GW (G₀W₀@PBEsol) gives half-Heusler TiPtGe in F-43m a calculated smallest direct gap of 2.222 eV.
GLLB-SC predicts that SnMgO$_2$ in Cmc2$_1$ (external pressure of 1 GPa) has a calculated smallest direct gap of 3.191 eV.
r2SCAN predicts that Hf$_3$SnO$_8$ in P-4m2 (external pressure of 2 GPa) has a calculated smallest direct gap of 3.395 eV.
RPBE+D3 gives hexagonal ZnSe a calculated smallest direct gap of 1.486 eV. In experiments on ZnSe (P63mc), the band gap is 2.8 eV (wurtzite, 0 K, direct).